1. Ru (P63/mmc), ordered alloy with Ti on 1 of 16 Ru sites, neutral Ru15Ti cell of symmetry P-6m2, in tension along [0001], other stresses relaxed: DFT (r2SCAN) (remark: run without spin, though a magnetic state lies lower at the highest stress) interatomic distance for the most elongated Ru–Ru neighbor pair under 12.5% tensile strain 3.026 Å, interatomic distance for the most elongated Ru–Ru neighbor pair under 15% tensile strain 3.134 Å